Computed values

tetragonal tetrapalladium sulfide [No. 114], +1% uniaxial strain along [110] by SevenNet-l3i5 (machine-learned potential) => strain energy 0.449 meV/atom, stress along the uniaxial loading direction (positive for tension) 0.957 GPa
rhombohedral Ga$_{3}$Al$_{2}$P$_{4}$Sb [No. 160] by r2SCAN (remark: without LO-TO splitting) => highest-frequency Γ mode without LO–TO splitting 449 cm-1
W2C [R-3m] by HSE06 => calculated E$_{gap}$ 0.00 eV; vs measured: W2C (orthorhombic, Pbcn): band gap 0 eV (metallic, no gap)
orthorhombic MgZnCd$_{2}$Te$_{4}$ [No. 38] by PBEsol => B$_{0}$ 42 GPa